Calculated properties

r2SCAN predicts that S at the At position in rhombohedral Ca2SbAt (R-3m) (1 in 7) has a lattice constant a of 4.598 Å, a lattice constant c of 22.70 Å, a mean distance from the doped site to its 6 nearest neighbours of 3.115 Å and a change in volume per atom of -4.666 %.

r2SCAN predicts that Br substituting for S in Ag2HgGeSTe3 (Cm) (1 in 4) has a lattice constant a of 9.010 Å, a lattice constant b of 8.998 Å, a lattice constant c of 7.502 Å, a mean distance from the doped site to its 3 nearest neighbours of 2.769 Å and a change in volume per atom of 2.979 %.

r2SCAN predicts that Ru5Pt2 (Immm) has a lattice constant a of 2.697 Å, a lattice constant b of 3.810 Å, a lattice constant c of 19.12 Å, a density of 15.14 g/cm³, a mean distance to the nearest neighbour of 2.642 Å and a shortest distance between two atoms of 2.606 Å.

r2SCAN gives Te at the P position (next to 3 Al and 1 In) in orthorhombic InAl5P6 (C222) (1 in 12) a lattice constant a of 5.587 Å, a lattice constant b of 16.68 Å, a lattice constant c of 5.608 Å, a mean distance from the doped site to its 4 nearest neighbours of 2.713 Å and a change in volume per atom of 2.523 %.

r2SCAN gives Sr at the Ba position (18-fold site) in orthorhombic Ba3Ir4Ge16 (Fmmm) (1 in 6) a lattice constant a of 9.259 Å, a lattice constant b of 9.260 Å, a lattice constant c of 22.36 Å, a mean distance from the doped site to its 18 nearest neighbours of 3.505 Å and a change in volume per atom of -0.435 %.

r2SCAN gives MgCo2BiO6 (R3) a lattice constant a of 5.176 Å and a lattice constant c of 12.98 Å.

PBEsol gives P at the Se position (site 1 of 2) in a sheet of Ge4SSe2Te (1 in 8) a lattice constant a of 3.877 Å, a lattice constant b of 8.270 Å, a height between the outermost atoms of 2.939 Å, a mean distance from the doped site to its 3 nearest neighbours of 2.470 Å and a change in area per atom of -1.727 %.

r2SCAN predicts that monoclinic ZrTi2PdSi4 (Pm) has a lattice constant a of 5.171 Å, a lattice constant b of 3.699 Å, a lattice constant c of 6.536 Å and a β of the conventional cell of 94.71 °.